MS1 predicts that Fe3CoN4 [Amm2] (remark: doubtful: it includes the strain energy of another functional's geometry) has a relative energy E_rel (reference: Pc ordering) of 1.841 meV/atom.